Calculated properties

| formula | symmetry | system | method | result |
|---|---|---|---|---|
| orthorhombic MgCuPCl | Pmm2 | +0.75% uniaxial deformation along [100] | LAK | density of states within about 0.2 eV of the Fermi level 0.226 states/eV per atom; mean Fermi velocity 4.870 10⁵ m/s |
| orthorhombic TaOS | Pmn21 | - | PBEsol | density of states within about 0.2 eV of the Fermi level 0.525 states/eV per atom |